Calculated properties

With HSE06+D3(BJ), we obtain for a (V_O + 2H) defect near the interface of amorphous HfO2 with a MoS2 monolayer (a-HfO2 side of interface 1, d = 1.1 Å) (remark: one site in one model; shallow levels aren't counted; the passivant doesn't stay bonded at the defect; the defect moves or rebonds away from this site) a q (stable for all EF in the 1L-MoS2 gap) of 4 e.